Calculated properties

amorphous Ge₂₂S₆Se₇₂ by r2SCAN with HSE06's shift (remark: a learned potential made the glass; this method failed a lab check: Tauc gap, between like materials) → calculated Tauc bandgap E_g 1.92 eV
amorphous B₁₃Fe₈₁Si₆ by r²SCAN (remark: a learned potential made the glass) → mass density 7.235 g cm⁻³, average atomic coordination 12.3, mean bond distance 2.511 Å, energy of formation 0.0169 eV atom⁻¹
amorphous Ga₀.₅In₀.₂Zn₀.₁₈Sn₀.₁₂O₁.₄₇ by r²SCAN (remark: a learned potential made the glass) → static dielectric constant ε_0 14.2
amorphous Zr88Hf5Te7 oxide by r2SCAN with HSE06's shift (remark: a learned potential made the glass) → calculated Tauc bandgap E_g 4.57 eV, RI at 633 nm 2.195
amorphous Ta₀.₇₁Ti₀.₂₉O₂.₃₅₅ by r2SCAN with HSE06's shift (remark: a learned potential made the glass) → calculated Tauc bandgap E_g 4.38 eV, RI at 633 nm 2.199
amorphous Si77Al23 oxide by r2SCAN+rVV10 (remark: a learned potential made the glass) → mass density 2.350 g cm⁻³, tensile modulus 74.2 GPa, mean cationic coordination number ⟨CN⟩ 4.01, mean bond distance 1.648 Å, energy of formation -2.98 eV atom⁻¹
amorphous As₂₇Ge₃₁Se₂₉.₄Te₁₂.₆ by HSE (remark: a learned potential made the glass) → calculated E_g (without band tails) 1.65 eV
amorphous Se₅Si₂₁Te₇₄ by r2SCAN+rVV10 (remark: a learned potential made the glass) → mass density 4.849 g cm⁻³, tensile modulus 17.3 GPa, average atomic coordination 2.48, mean bond distance 2.608 Å, energy of formation 0.0201 eV atom⁻¹